Calculated properties

formula  case  functional  remark  result
Nb(NMe2)5 adsorbed on hydroxylated α-Al2O3(0001), with 15.3 bridging OH per nm²  coverage 0.73 per nm², intact  r2SCAN+rVV10  not checked against measurements  adsorbate binding energy Eb (more negative = stronger binding) -0.90 eV
Si2Cl6 adsorbed on non-crystalline SiO2 after drying, with strained, exposed Si atoms and 1.4 free OH per square nanometre  intact molecule, surface coverage 0.69 nm^-2  ωB97M-V//r2SCAN+rVV10  the same calculation in r2SCAN+rVV10 missed its lab check; one small patch, and a learned potential made the glass; the surface is metastable, as it has a lower form; at best metastable, as a reacted form is lower in r2SCAN+rVV10  adsorbate binding energy Eb (more negative = stronger binding) -0.84 eV
SiH4 on clean monoclinic HfO2(-111)  intact molecule, surface coverage 0.76 nm^-2  rev-vdW-DF2//r2SCAN+rVV10  not checked against measurements; at best metastable, as a reacted form is lower in r2SCAN+rVV10  adsorbate binding energy Eb (more negative = stronger binding) -0.51 eV
CH2CHC(O)CHCHCCH adsorbed on Mo(110)  -  optB88-vdW//rev-vdW-DF2  the same calculation in rev-vdW-DF2 missed its lab check  adsorption energy ΔE_ads (exothermic negative) -6.94 eV; formation energy relative to CH4(g), H2O(g) and H2(g) 4.45 eV
CH3C(CH2)OH adsorbed on Ru(0001)  -  optB88-vdW//rev-vdW-DF2  the same calculation in rev-vdW-DF2 missed its lab check  adsorption energy ΔE_ads (exothermic negative) -1.45 eV; formation energy relative to CH4(g), H2O(g) and H2(g) 1.86 eV
RuO4 adsorption on OH- and H-covered Si(100)-2×1, one OH and one H per dimer, all OH on the same side of the row  intact molecule, surface coverage 0.85 nm^-2  HSE06-D3//r2SCAN+rVV10  not checked against measurements; the gap nearly closes, so it's sensitive to the cell and method; at best metastable, as a reacted form is lower in r2SCAN+rVV10; a bond of the surface opens  adsorbate binding energy Eb (more negative = stronger binding) -3.49 eV
β-Si3N4(0001) surface bearing 6.0 NH2 and 6.0 NH per nm², with adsorbed HCHO  intact molecule, surface coverage 0.67 nm^-2  HSE06-D3//r2SCAN+rVV10  not checked against measurements; at best metastable, as a reacted form is lower in r2SCAN+rVV10  adsorbate binding energy Eb (more negative = stronger binding) -0.36 eV
Zr(NEtMe)4 adsorbed on hydroxylated monoclinic ZrO2(-111), with 4.5 bridging OH per nm²  intact molecule, surface coverage 0.75 nm^-2  r2SCAN+rVV10  not checked against measurements; a bond of the surface opens  adsorbate binding energy Eb (more negative = stronger binding) -2.27 eV
CF2 on an initially clean TiO2(101) surface, anatase polymorph  intact molecule, surface coverage 0.86 nm^-2  r2SCAN+rVV10  not checked against measurements; at best metastable, as a reacted form is lower in r2SCAN+rVV10  adsorbate binding energy Eb (more negative = stronger binding) -1.61 eV
SiH2Cl2 adsorbed on Ni-terminated δ-Ni2Si(100) (axes b < a < c)  -  rev-vdW-DF2  this method missed its lab check  adsorption energy ΔE_ads (exothermic negative) -1.85 eV; formation energy relative to HCl(g), SiH4(g) and H2(g) -3.44 eV
Si2H6(ads) on Rh(111) with an initial acetylacetonate coverage of 1.3 per nm²  1.57 nm² cell, acac: acetylacetonate  r2SCAN+rVV10//rev-vdW-DF2  the same calculation in rev-vdW-DF2 missed its lab check on clean surfaces; an adsorbed state may be short-lived; only a state on top of the layer, and a chemisorbed one may have been missed; it may split as it lands; the slab's lower magnetic state isn't used  adsorption energy ΔE_ads (exothermic negative) -0.27 eV
N2O/Cu(111), clean surface  intact molecule, surface coverage 1.14 nm^-2  rev-vdW-DF2  the same calculation in r2SCAN+rVV10 missed its lab check; at best metastable, as a reacted form is lower in r2SCAN+rVV10  adsorbate binding energy Eb (more negative = stronger binding) -0.15 eV
GaEt3 adsorbed on bare CoSi2(111), ending in a Si-Co-Si trilayer  coverage 0.91 per nm², intact  vdW-DF2  not checked against measurements; at best metastable, as a reacted form is lower in r2SCAN+rVV10  adsorbate binding energy Eb (more negative = stronger binding) -0.68 eV